Computed values

## an N vacancy with added H near the interface of Si3N4 on the polar faces of GaN, 1.4 Å into the amorphous Si3N4 from interface 2, the N face, (000-1), of GaN against Si3N4
HSE06 results
remark: one site in one model; not checked against measurements
binding energy of H relative to an interstitial H 1.8 Å into the amorphous Si3N4, E_F at the conduction-band minimum of GaN (positive = bound): 0.03 eV